Task: estimate the r2SCAN result for monoclinic NbLi3O3 in Pm.
Answer: net magnetic moment μ 0.00 μ_B/atom